Computed values

[r²SCAN+rVV10] Rb3PrBi2S6 (C2/m): zz component of the Bi electric-field-gradient tensor in its principal axis system = -0.92 ×10²¹ V/m², Bi-site field-gradient asymmetry parameter = 0.09, Bi quadrupolar coupling constant CQ (absolute value) = 9.35 MHz, highest zero-field quadrupole resonance frequency of the Bi nuclei = 1.56 MHz
[r²SCAN+rVV10] Ba3SrPtBi2 (Immm): zz component of the Sr electric-field-gradient tensor in its principal axis system = -2.80 ×10²¹ V/m², Sr-site field-gradient asymmetry parameter = 0.30, Sr quadrupolar coupling constant CQ (absolute value) = 20.7 MHz, highest zero-field quadrupole resonance frequency of the Sr nuclei = 3.42 MHz, zz component of the Bi electric-field-gradient tensor in its principal axis system = -22.3 ×10²¹ V/m², Bi-site field-gradient asymmetry parameter = 0.83